First-principles data

* bare (0001)-oriented cobalt surface, N atom (bonded to 2 H and C, and to Co of the surface) of intact adsorbed aniline, coverage 1.19 per nm²: r²SCAN ΔSCF on r²SCAN+rVV10 geometries (remark: not checked against measurements) core-level N 1s binding-energy shift (relative to N bonded to 2 H and C in gaseous aniline, after adding the adsorbate-free surface's work function) 0.15 eV, initial-state part of the N 1s shift (relative to N bonded to 2 H and C in gaseous aniline, after adding the adsorbate-free surface's work function) 2.84 eV, final-state (screening) part of the N 1s shift (relative to N bonded to 2 H and C in gaseous aniline, after adding the adsorbate-free surface's work function) -2.69 eV
* wurtzite GaN (P63mc), vacancy of Ga next to interstitial H, charge -2, atom: N with 1 H at 1.04 Å and 3 Ga at 1.94 to 1.95 Å, 1.0 Å from the defect: r²SCAN ΔSCF (remark: such values missed their lab check) core-level N 1s binding-energy shift (relative to the perfect crystal) -0.08 eV, initial-state part of the N 1s shift (relative to the perfect crystal) -0.50 eV, final-state (screening) part of the N 1s shift (relative to the perfect crystal) 0.42 eV
* wurtzite AlN (P6_3mc), Al-site Mg, charge -1, atom: N with 3 Al at 1.84 to 1.85 Å and 1 Mg at 2.02 Å, 2.0 Å from the defect: r²SCAN ΔSCF (remark: such values missed their lab check) core-level N 1s binding-energy shift (relative to the perfect crystal) -1.19 eV, initial-state part of the N 1s shift (relative to the perfect crystal) -1.20 eV, final-state (screening) part of the N 1s shift (relative to the perfect crystal) 0.01 eV
* SiO2 on Si3N4, N atom (bonded to 4 Si at 1.76 to 1.98 Å; 1.9 Å from the defect's centre; 3.5 Å into the amorphous Si3N4 from the interface) at a Si dangling bond (backed by two N and one O) (charge +1; 1.9 Å into the amorphous Si3N4 from the interface) in a stack: r²SCAN ΔSCF on HSE06 geometries (remark: atoms' shifts narrowly missed their lab check; one small model of the interface) core-level N 1s binding-energy shift (relative to the same atom without the defect) 1.80 eV
* bare Ru(0001), N atom (bonded to 2 H and N, and to Ru of the surface; one of 2 alike) of intact adsorbed N2H4, coverage 0.99 per nm²: PBEsol ΔSCF on r²SCAN+rVV10 geometries (remark: not checked against measurements) core-level N 1s binding-energy shift (relative to N bonded to 2 H and N in gaseous N2H4, after adding the adsorbate-free surface's work function) 0.18 eV
* bare (110)-oriented molybdenum surface, N atom (bonded to 4 Mo of the surface) of reacted NF3 (split into N (on Mo) and 3 × F (on Mo)), coverage 0.89 per nm²: PBEsol ΔSCF on r²SCAN+rVV10 geometries (remark: not checked against measurements; other products may be lower) core-level N 1s binding-energy shift (relative to N bonded to 3 F in gaseous NF3, after adding the adsorbate-free surface's work function) -12.47 eV
* hydroxylated α-cristobalite SiO2(101) (single silanols, 4.9 OH/nm²), N atom (in C5H9N2, which has no bond to the surface; bonded to 3 C; one of 2 alike) of reacted 1,3-dimethylimidazol-2-ylidene (turned into C5H9N2 (with H from the slab, with no bond to the surface)), coverage 0.61 per nm²: HSE06 ΔSCF on r²SCAN+rVV10 geometries (remark: not checked against measurements; other products may be lower) core-level N 1s binding-energy shift (relative to N bonded to 3 C in gaseous IMe) 1.95 eV
* CoSi2(111) without adsorbates, its outer trilayer consisting of one Co plane between two Si planes, N atom (bonded to 2 C and Hf) of intact adsorbed Hf(NEtMe)4, coverage 0.91 per nm²: r²SCAN ΔSCF on r²SCAN+rVV10 geometries (remark: not checked against measurements; the hole is probably overscreened in this small cell) core-level N 1s binding-energy shift (relative to N bonded to 2 C and Hf in gaseous Hf(NEtMe)4, after adding the adsorbate-free surface's work function) 0.61 eV, final-state (screening) part of the N 1s shift (relative to N bonded to 2 C and Hf in gaseous Hf(NEtMe)4, after adding the adsorbate-free surface's work function) -1.51 eV